Te on O's site in α-quartz SiO2 in P3221 (charge +1, spin 1/2, about C1 symmetry, nucleus: O with 2 Si at 1.61 to 1.62 Å, 2.97 Å from the atom with the most spin) was studied in DD-PBE0 on HSE06 geometries, where its ¹⁷O Fermi contact term equals -6.12 MHz, its ¹⁷O dipolar hyperfine coupling T (A∥ = a_iso + 2T) equals -1.86 MHz, its eQV_zz/h at the ¹⁷O nucleus equals -5.65 MHz and its atomic spin population (Voronoi partitioning) equals 0.014 electrons.
Silicon-site phosphorus in zircon-type ZrSiO4 (q = -1) was studied in r²SCAN, where its Zr Bader charge (one atom, 4.1 Å from the defect center) equals 2.69 e, its average Bader charge of 2 O atoms 4.6 Å from the defect center equals -1.48 e and its Zr Bader charge (one atom, 5.1 Å from the defect center) equals 2.74 e.
Within optB88-vdW//rev-vdW-DF2, the reaction Hf(CH3)2Cp2* → Hf(CH3)Cp2* + CH3* on Hf/N-terminated HfN(100) (remark: the same calculation in rev-vdW-DF2 missed its lab check; an adsorbed state has a lower form, perhaps behind a barrier) is found to have an activation barrier relative to the adsorbed reactant of 0.66 eV.
A tin interstitial defect in HfC in Fm-3m, No. 225 was studied in r²SCAN (remark: not checked against measurements; it pushes an atom of C off its site), where its solution energy of Sn relative to bulk Sn equals 10.19 eV.
Within r2SCAN+rVV10, a gain peak (mostly the umbrella of CH3 bonded to C; the 3rd highest in wavenumber of 3 such) in the infrared difference spectrum (after less before, reacting groups only, field normal to the surface, 20 cm-1 line width) of the step ZnEt2 → ZnEt* + Et* on uncovered (110) face of molybdenum (simulation cell of 1.1 nm²) (remark: not checked against measurements; the product may have lower forms) is found to have an IR intensity increase ΔI per cell, as one line of the same peak height of 4.2 km/mol.
the reaction CH3NH2* → CH3* + NH2* on Mo/Si-terminated tetragonal MoSi2(110) was studied in optB88-vdW//rev-vdW-DF2 (remark: not checked against measurements), where its surface reaction energy ΔE, each adsorbate in its own cell equals -0.15 eV.
the reactant complex of the gas-phase abstraction Ta((CH3)3CN)(N(CH3)2)3 + OH → Ta((CH3)3CN)(CH3NCH2)(N(CH3)2)2 + H2O (calculated as a doublet) was studied in ωB97X-D3(BJ), where its C–H distance (bond broken in the reaction) equals 1.10 Å, its carbon-hydrogen bond order from Mayer analysis for the bond that the reaction breaks equals 0.95, its O–H separation for the bond created by the reaction equals 2.22 Å and its O–H Mayer BO (bond made in the reaction) equals 0.00.
Within r2SCAN on r2SCAN+rVV10 geometries, a surface Hf atom (bonded to 3 O and 4 F, and to F of the adsorbate; 2.2 Å below the adsorbate-free surface's top heavy atom) beside intact adsorbed hexafluorobutadiene on fluorinated monoclinic HfO2(-111), with 18.3 F per nm² (coverage 0.76 per nm²) (remark: the surface is metastable, as it has a lower form; less sure, as electrons probably drifted into a level that the hole pulls down) is found to have a Bader charge of Hf with the core hole (hole charge included) of 2.86 e.
A Zn atom (bonded to 4 O; 2.60 Å from the defect) at interstitial H (charge -1; as a hydroxyl; nearest metals Ga at 2.3 Å, Zn at 2.4 Å, Zn at 2.6 Å, Zn at 2.7 Å and Zn at 3.0 Å) in a-Ga-Zn-O (cation ratio Ga:Zn = 1:2) was studied in r²SCAN (remark: such values missed their lab check; a learned potential made the glass; metals trap two of the electrons, and in HSE06 such forms are almost never as stable as charge +1; includes a lasting rearrangement of the glass), where its ⁶⁷Zn NQCC (C_Q) equals -26.8 MHz and its quadrupole asymmetry parameter η equals 0.38.
Within HSE06 ΔSCF on r2SCAN+rVV10 geometries, an O atom (in AlClHO; bonded to H and Al; accepting an H bond from O) of the adsorbed product of the step O-AlMeCl* + H2O → O-AlCl(OH)* + CH4 (earlier: AlMe2Cl monomer binds at O-H and loses Me as CH4) on hydroxylated hexagonal La2O3(0001), with 10.0 OH per nm² (coverage 0.83 per nm²) (remark: its lab check passed, but had no case like this; one of several forms of this termination; the surface is metastable, as it has a lower form; the product may have lower forms; a little less sure, as it converged slowly) is found to have a BE(O 1s) relative to E_vac of the surface prior to adsorption (single-line experimental calibration) of 535.57 eV.
Within RPBE//r2SCAN+rVV10, the reaction Si(SiH3)4(g) → Si(SiH3)3* + SiH3* (dissociative adsorption) at the two atoms of one dimer (bare Ge and bare Ge) on otherwise H-covered Ge(001) with a (2×1) reconstruction (surface supercell of 2.56 nm²) (remark: r2SCAN+rVV10 missed its lab check on barriers; a lower path may exist) is found to have a forward reaction barrier from the adsorbed state of 1.44 eV, a saddle-point energy relative to the separated reactants of 1.69 eV, a backward reaction barrier of 2.23 eV and an Ea,overall (largest energy increase from any state to a later one) of 1.69 eV.
the reaction Ru(C6H6)(chd)* → Ru(cyclo[CH2CHCHCHCHCH])(C6H6)* + H* on Ru(10-15) precovered with 5.9 CO per nm² (1.69 nm² cell, chd: 1,3-cyclohexadiene) was studied in harmonic transition-state theory on optB88-vdW//rev-vdW-DF2 (remark: the same calculation in rev-vdW-DF2 missed its lab check on clean surfaces' barriers; an adsorbate's ring lies on the surface, and has nearly left its metal; may be too fast, as any rise to the separated fragments isn't counted), where its log10 of the rate constant of the forward reaction in s⁻¹ at 200 °C equals 7.2, its log10 of the rate constant of the forward reaction in s⁻¹ at 300 °C equals 8.1 and its log10 of the rate constant of the forward reaction in s⁻¹ at 400 °C equals 8.8.